Simulation summary

β-carborundum, Mo<sub>Si</sub>, [defect] = 1×10²⁰ cm⁻³, q = +2, ignoring scattering from mobile carriers by HSE06 (partly with r²SCAN force constants) + T-matrix and Boltzmann transport (remark: the same calculation in r2SCAN missed its lab check on dopants that give free carriers; the defect's scattering is probably a little low; may not be converged in the phonon mesh; from a small supercell, whose images affect the defect strongly) → κ<sub>lat</sub>(200 K) 282 W m⁻¹ K⁻¹, κ<sub>lat</sub>(400 K) 166 W m⁻¹ K⁻¹, κ<sub>lat</sub>(600 K) 122 W m⁻¹ K⁻¹